Computed values

Q: What does r²SCAN ΔSCF on r²SCAN+rVV10 geometries give for an N atom (in C12H33N4Zr; bonded to 2 C and Zr; one of 3 alike) of reacted Zr(NEtMe)4 (turned into C12H33N4Zr (with H from the slab, on O)) on am-Al2O3 with a surface OH concentration of 7.2 per nm² (θ = 0.45 nm⁻²) (remark: its lab check passed, but had no case like this; one small patch, and a learned potential made the glass; the surface is metastable, as it has a lower form; other products may be lower)?
A: The N 1s binding energy (referenced to the vacuum level of the adsorbate-free surface, calibrated to one measured line) is 402.87 eV.

Task: estimate the PBEsol ΔSCF on r²SCAN+rVV10 geometries result for a surface N atom (bonded to 3 Si, and to Hf of the adsorbate; 0.2 Å above the adsorbate-free surface's top heavy atom) beside reacted Hf(NMe2)4 (split into C6H17HfN3 (on N and Si), H (on N) and C2H6N (on Si)) on bare β-Si3N4(10-10) (coverage 0.76 per nm²) (remark: its lab check passed, but had no case like this; other products may be lower).
Answer: N 1s binding energy (referenced to the vacuum level of the adsorbate-free surface, calibrated to one measured line) 404.60 eV and N 1s binding energy shift relative to the substrate peak 0.94 eV

Task: estimate the r²SCAN ΔSCF on r²SCAN+rVV10 geometries result for an N atom (in C4H13N2OTi; bonded to 2 C and Ti, and to Ga of the surface) of the adsorbed product of the step O-Ti(NMe2)3* + H2O → O-Ti(NMe2)2(OH)* + HNMe2 (earlier: Ti(NMe2)4 binds at O-H and loses NMe2 as HNMe2) on am-InGaZnO4 with a surface OH concentration of 6.9 per nm² (θ = 0.86 nm⁻²) (remark: its lab check passed, but had no case like this; one small patch, and a learned potential made the glass; the surface is metastable, as it has a lower form; the product may have lower forms).
Answer: N 1s binding energy (referenced to the vacuum level of the adsorbate-free surface, calibrated to one measured line) 403.24 eV

Task: estimate the PBEsol ΔSCF on r²SCAN+rVV10 geometries result for an N atom (in C4H12HfN2; bonded to 2 C and Hf, and to Ti of the surface) of the adsorbed product of the step Hf(NMe2)3* → Hf(NMe2)2* + NMe2* (earlier: Hf(NMe2)4 dissociates at its bond to NMe2) on TiN(100) (clean surface) (θ = 0.86 nm⁻²) (remark: its lab check passed, but had no case like this; the program warned about the relaxation's electronic state; the product may have lower forms).
Answer: N 1s core-level binding energy relative to E_F (calibrated against one experimental peak) 399.00 eV and N 1s binding energy shift relative to the substrate peak 1.57 eV

Task: estimate the HSE06 ΔSCF on r²SCAN+rVV10 geometries result for an N atom (in a molecule with no bond to the surface; bonded to H and 2 C; accepting an H bond from O) of intact adsorbed HNEtMe on am-SiO2 with a surface OH concentration of 4.1 per nm² (θ = 0.69 nm⁻²) (remark: its lab check passed, but had no case like this; one small patch, and a learned potential made the glass; the surface is metastable, as it has a lower form; at best metastable, as a reacted form is lower).
Answer: N 1s binding energy (referenced to the vacuum level of the adsorbate-free surface, calibrated to one measured line) 405.35 eV

Q: What does r²SCAN ΔSCF on r²SCAN+rVV10 geometries give for an N atom (bonded to C and W) of intact adsorbed W(NtBu)2(NMe2)2 on pristine Cu(111) (θ = 0.67 nm⁻²) (remark: its lab check passed, but had no case like this; a charge-transfer final state, so the main line may lie higher)?
A: The N 1s core-level binding energy relative to E_F (calibrated against one experimental peak) is 397.31 eV.

Q: What does r²SCAN ΔSCF on r²SCAN+rVV10 geometries give for an N atom (bonded to 2 C and Si, and to Ge of the surface; one of 2 alike) of intact adsorbed SiH(NMe2)3 on bare Ge(100), with buckled dimers (p(2×2)) (coverage 0.78 per nm²) (remark: its lab check passed, but had no case like this)?
A: The N 1s binding energy (referenced to the vacuum level of the adsorbate-free surface, calibrated to one measured line) is 405.10 eV.

Task: estimate the PBEsol ΔSCF on r²SCAN geometries result for an added N atom (bonded to 3 Ti at 2.13 to 2.17 Å and 2 Zr at 2.17 to 2.27 Å; 1.4 Å outside the electrode's outer plane that the polarization points towards) at interstitial N (1.4 Å outside the electrode's outer plane that the polarization points towards) in a stack of orthorhombic Hf0.5Zr0.5O2 between TiN(111) electrodes (remark: atoms' shifts narrowly missed their lab check; one small model of the interface; the stack's own moments are left out).
Answer: N 1s BE (vs. E_F, calibrated to one measured line) 397.20 eV, N 1s core-level shift relative to the mean binding energy inside the defect-free electrode -0.12 eV, initial-state contribution to the N 1s core-level shift relative to the mean line position inside the electrode without the defect -0.15 eV and ΔE_B(N 1s), final-state component, with zero at the mean line inside the electrode of the defect-free stack 0.03 eV